Simulation summary

formula; symmetry; theory; calculated monolayer bandgap Eg [eV]
rhombohedral TiHf₃S₈; R-3m; HSE06; 1.61